DFT results

Q: What does HSE06 with r2SCAN's spin-orbit shift give for MoTeSe/PtTeSe bilayer?
A: The calculated lower sheet's gap is 1.131 eV and the calculated upper sheet's gap is 1.592 eV.

Task: estimate the HSE06 with r2SCAN's spin-orbit shift result for ZrSeS/palladium diselenide bilayer.
Answer: calculated lower sheet's gap 2.252 eV and calculated upper sheet's gap 1.376 eV

Q: What does HSE06 with r2SCAN's spin-orbit shift give for hafnium triselenide/WTeSe bilayer?
A: The calculated lower sheet's gap is 1.493 eV and the calculated upper sheet's gap is 1.053 eV.

Task: estimate the HSE06 with r2SCAN's spin-orbit shift result for WTeSe on BiOBr.
Answer: calculated lower sheet's gap 3.083 eV and calculated upper sheet's gap 1.493 eV

Q: What does HSE06 with r2SCAN's spin-orbit shift give for W0.25Mo0.75Se2/ZrSSe bilayer?
A: The calculated lower sheet's gap is 1.376 eV and the calculated upper sheet's gap is 1.776 eV.

Task: estimate the HSE06 with r2SCAN's spin-orbit shift result for gallium telluride/MoSTe bilayer.
Answer: calculated lower sheet's gap 1.490 eV and calculated upper sheet's gap 2.105 eV

Q: What does HSE06 with r2SCAN's spin-orbit shift give for tungsten diselenide/tin monosulfide bilayer?
A: The calculated lower sheet's gap is 2.126 eV and the calculated upper sheet's gap is 1.720 eV.

Q: What does HSE06 with r2SCAN's spin-orbit shift give for bismuth triiodide/germanium selenide bilayer?
A: The calculated lower sheet's gap is 1.819 eV and the calculated upper sheet's gap is 2.164 eV.

Task: estimate the HSE06 with r2SCAN's spin-orbit shift result for ZrSSe on WTeS.
Answer: calculated lower sheet's gap 1.649 eV and calculated upper sheet's gap 1.376 eV

Task: estimate the HSE06 with r2SCAN's spin-orbit shift result for mercuric iodide/gallium(II) sulfide bilayer.
Answer: calculated lower sheet's gap 3.297 eV and calculated upper sheet's gap 2.560 eV

Q: What does HSE06 with r2SCAN's spin-orbit shift give for PtSeTe/tin monosulfide bilayer?
A: The calculated lower sheet's gap is 2.126 eV and the calculated upper sheet's gap is 1.131 eV.

Task: estimate the HSE06 with r2SCAN's spin-orbit shift result for molybdenum disulfide/HfSeS bilayer.
Answer: calculated lower sheet's gap 1.411 eV and calculated upper sheet's gap 2.074 eV